When Ir_Co in CoAl(110) (Al/Co-terminated, site depth 0.2 Å) is calculated with rev-vdW-DF2, the vertical position of Ir above the clean surface's outermost atoms is -0.12 Å, the Ir displacement from the ideal lattice site is 0.09 Å, the Ir–Al NN distance is 2.47 Å, the Ir–Co NN distance is 2.85 Å, the net charge on iridium (Bader partitioning) is -2.73 e and the maximum atomic displacement d_max in the host is 0.07 Å.